Within r²SCAN+rVV10, one magnesium atom on an unsupported GaSe monolayer with one selenium vacancy on the upper side (at the transition state for passing through) is found to have an energy required to deform the sheet of 2.38 eV. the reaction Ru(C6H6)(chd)* → Ru(cyclo[CH2CHCHCHCHCH])(C6H6)* + H* on Ru(0001) precovered with 7.5 NH per nm² (1.59 nm² cell, chd: 1,3-cyclohexadiene) was studied in rev-vdW-DF2 (remark: this method missed its lab check on clean surfaces' barriers), where its activation energy from the adsorbed reactant equals 0.88 eV. CH2N(C)CH2* decomposition to CH2NC* + CH2* on an Ni-terminated δ-Ni2Si(100) slab with axes labelled so that b < a < c was studied in harmonic transition-state theory on r²SCAN+rVV10//rev-vdW-DF2 (remark: the same calculation in rev-vdW-DF2 missed its lab check on barriers), where its lg(k_fwd/s⁻¹) at 200 °C equals 1.4, its lg(k_fwd/s⁻¹) at 300 °C equals 3.6, its lg(k_fwd/s⁻¹) at 400 °C equals 5.2 and its base-10 logarithm of the per-site reverse rate constant in s⁻¹ at 300 °C and unit coverages equals -1.4. Within DFT-PBEsol, perovskite CaTiO3 with 6 La for Ca and 6 Al for Ti in 8 formula units (one quasi-random cell, stress-free, space group Amm2, pseudocubic axes a ≤ b ≤ c) (remark: the same calculation in PBEsol on the r2SCAN+rVV10 structure missed its lab check) is found to have an ε∞,aa of 5.00, an ε∞ (E ∥ b) of 4.97 and a c-axis electronic dielectric constant of 4.97. Within HSE06-D3(BJ)//r²SCAN+rVV10, the reaction O-H* + HfI4 → O-HfI3* + HI (first ligand exchange) on α-cristobalite SiO2(101) surface with a single-silanol density of 4.9 nm⁻² (1.63 nm² cell) (remark: not checked against measurements) is found to have a precursor-state adsorption energy before reaction (negative = bound) of -1.31 eV, a ΔE_rxn from the separated reactants to the separated products of -0.51 eV, an energy change from the separated reactants to the separated products, at the energetically preferred site found of -0.90 eV, a reaction energy excluding product desorption (separated reactants to adsorbed products) of -1.05 eV and a desorption energy of the gaseous product of 0.54 eV. Within LAK on r²SCAN geometries, SnO2 (P42/mnm) with H on 1.04% of the O sites (5.7×10²⁰ cm⁻³) (periodic array of neutral dopants, at the undoped r2SCAN lattice, no spin-orbit coupling) (remark: not checked against measurements) is found to have a doping-induced valence band edge shift (aligned at the host cores) of -0.019 eV, a VBM spectral weight of 96 %, a H character of the VBM of 0.0 %, a ΔEC on doping (host-core aligned) of 0.096 eV, a remaining spectral weight at the bottom of the conduction band of 97 % and a H contribution to the conduction band minimum of 0.9 %. Within DD-PBE0, interstitial H2 in an amorphous In–Ga–Zn oxide with atomic ratio In:Ga:Zn = 4:2:3 (mean over sites beside voids) (remark: a learned potential made the glass; not checked against measurements) is found to have a minimum energy barrier for a single hop from H2 to one H on a metal atom plus a hydroxyl, charge 0 of 0.47 eV and a lowest single-hop diffusion barrier for H2 (q = 0) of 1.47 eV. Ga on Al's site in Al [Fm-3m] was studied in RPBE (remark: the same calculation in PBEsol missed its lab check), where its defect relaxation volume equals 1.7 Å3, its slope of the defect formation energy versus biaxial strain in the (111) plane (tensile positive) equals -9 meV/% and its strain coefficient of the formation energy for uniaxial stress along [100], tension positive equals -2 meV/%. Ta3S2 [Aem2] (r2SCAN structure, axes c < a < b) was studied in LAK (remark: its Fermi surface is small, so slight doping could change this greatly), where its areal ballistic conductance for transport normal to the (001) plane equals 0.0255 ×10¹⁵ S/m², its areal ballistic conductance for transport normal to the (100) plane equals 0.0244 ×10¹⁵ S/m², its areal ballistic conductance for transport normal to the (010) plane equals 0.00883 ×10¹⁵ S/m², its areal ballistic conductance for transport normal to the (110) plane equals 0.0226 ×10¹⁵ S/m², its areal ballistic conductance for transport normal to the (101) plane equals 0.0263 ×10¹⁵ S/m² and its areal ballistic conductance for transport normal to the (011) plane equals 0.0246 ×10¹⁵ S/m². Within DFT-r2SCAN, NbP [#109] (remark: not checked against measurements) is found to have an area-normalised bulk conductance in the ballistic limit ([100] direction, 300 K) of 0.0603 ×10¹⁵ S/m². Within RPBE//rev-vdW-DF2, AlH3 adsorbed on Ni(111) (remark: the same calculation in rev-vdW-DF2 missed its lab check) is found to have an adsorption energy E_ads (negative = bound) of -1.70 eV and a reaction energy for formation from Al(s) and H2(g) of -0.40 eV. Within PBE0-D3(BJ)//ωB97X-D3(BJ), the appearance of Cl⁺ from gaseous MnCl(CO)2 under electron impact (co-products: Mn(CO)2 + 2 e⁻) (remark: not checked against measurements) is found to have a thermodynamic threshold energy at 0 K of 17.09 eV.